rhombohedral samarium iron hydride Sm2Fe17H3 in #166
functional: DFT-r2SCAN
⟨V_Bader⟩(Sm): 17.2 Å3
⟨V_Bader⟩(Fe): 13.0 Å3
⟨V_Bader⟩(H): 4.7 Å3

monoclinic sodium rhodium oxide Na3RhO4 in #13
functional: DFT-r2SCAN
⟨V_Bader⟩(Na): 7.8 Å3
⟨V_Bader⟩(Rh): 10.7 Å3
⟨V_Bader⟩(O): 14.5 Å3

tetragonal ordered In0.6Ga0.4 in #127
functional: DFT-r2SCAN
⟨V_Bader⟩(In): 25.1 Å3
⟨V_Bader⟩(Ga): 20.7 Å3

cubic AgAsF6 in #225
functional: DFT-r2SCAN
⟨V_Bader⟩(Ag): 20.5 Å3
⟨V_Bader⟩(As): 5.1 Å3
⟨V_Bader⟩(F): 15.5 Å3

orthorhombic strontium lanthanum gold silicide SrLaAuSi3 in #69
functional: DFT-r2SCAN
⟨V_Bader⟩(Sr): 18.6 Å3
⟨V_Bader⟩(La): 23.3 Å3
⟨V_Bader⟩(Au): 29.0 Å3
⟨V_Bader⟩(Si): 22.1 Å3

tetragonal Cr-Co-Ru compound CrCo2Ru in #123
functional: DFT-r2SCAN
⟨V_Bader⟩(Cr): 10.0 Å3
⟨V_Bader⟩(Co): 11.6 Å3
⟨V_Bader⟩(Ru): 15.8 Å3

Co5MnS8 in F-43m
functional: DFT-r2SCAN
⟨V_Bader⟩(Co): 9.9 Å3
⟨V_Bader⟩(Mn): 13.0 Å3
⟨V_Bader⟩(S): 19.4 Å3

Sm2Cu(SO4)2(TeO3)2 in P-1
functional: r2SCAN+U
⟨V_Bader⟩(Sm): 15.1 Å3
⟨V_Bader⟩(Cu): 8.9 Å3
⟨V_Bader⟩(Te): 18.3 Å3
⟨V_Bader⟩(S): 3.5 Å3
⟨V_Bader⟩(O): 14.8 Å3

tetragonal Ti-Ag-Ga compound Ti4AgGa5 in #123
functional: DFT-r2SCAN
⟨V_Bader⟩(Ti): 11.9 Å3
⟨V_Bader⟩(Ag): 17.4 Å3
⟨V_Bader⟩(Ga): 18.3 Å3

triclinic C24H28Cl4N4O4Pt in #2
functional: r2SCAN+rVV10
⟨V_Bader⟩(N): 13.6 Å3
⟨V_Bader⟩(H): 6.3 Å3
⟨V_Bader⟩(Pt): 13.7 Å3
⟨V_Bader⟩(C): 10.0 Å3
⟨V_Bader⟩(O): 15.4 Å3
⟨V_Bader⟩(Cl): 31.1 Å3

tetragonal strontium thallium nitride Sr4Tl2N in #141
functional: DFT-r2SCAN
⟨V_Bader⟩(Sr): 21.9 Å3
⟨V_Bader⟩(Tl): 50.5 Å3
⟨V_Bader⟩(N): 21.2 Å3

spiroffite (Mn2Te3O8)
functional: r2SCAN+U
⟨V_Bader⟩(Mn): 10.5 Å3
⟨V_Bader⟩(Te): 21.0 Å3
⟨V_Bader⟩(O): 15.2 Å3

orthorhombic barium samarium indium selenide Ba2SmInSe5 in #36
functional: r2SCAN+rVV10
⟨V_Bader⟩(Ba): 27.0 Å3
⟨V_Bader⟩(Sm): 18.8 Å3
⟨V_Bader⟩(In): 20.1 Å3
⟨V_Bader⟩(Se): 35.6 Å3

orthorhombic AlCsSiO4 in #33
functional: DFT-r2SCAN
⟨V_Bader⟩(Cs): 35.8 Å3
⟨V_Bader⟩(Al): 3.5 Å3
⟨V_Bader⟩(Si): 2.7 Å3
⟨V_Bader⟩(O): 17.9 Å3

monoclinic C6H4ClCu2N5 in #9
functional: r2SCAN+rVV10
⟨V_Bader⟩(Cu): 15.3 Å3
⟨V_Bader⟩(C): 9.2 Å3
⟨V_Bader⟩(N): 11.7 Å3
⟨V_Bader⟩(H): 5.4 Å3
⟨V_Bader⟩(Cl): 25.8 Å3

orthorhombic V-Pd-Sn compound V12PdSn3 in #47
functional: DFT-r2SCAN
⟨V_Bader⟩(V): 12.8 Å3
⟨V_Bader⟩(Pd): 21.0 Å3
⟨V_Bader⟩(Sn): 22.5 Å3